Computed values

cubic zinc selenide by DFT (PBE) (remark: doubtful) -> static ε_r 10.9 [observed: static permittivity = 9.2 (300 K)]
Sn2CGe in R3m by SevenNet-0 (machine-learned potential) (remark: doubtful: it relaxed to a cell whose proportions differ from the given one's by over 8%) -> arithmetic mean of the Voigt and Reuss shear moduli 17.27 GPa, Young's modulus E in the Hill approximation 47.76 GPa, elastic stiffness constant C11 89.09 GPa, elastic stiffness constant C12 47.25 GPa, elastic stiffness constant C13 62.44 GPa, elastic stiffness constant C33 97.43 GPa
CrVCN in P4/mmm by MACE-MPA-0 (machine-learned potential) -> volume 8.4 Å3/atom
Ba3Ti2SnO9 in Cmmm, -1% biaxial strain in the (001) plane by MACE-MPA-0 (machine-learned potential) -> strain energy per atom 2.567 meV/atom, average in-plane stress (tensile positive) -3.102 GPa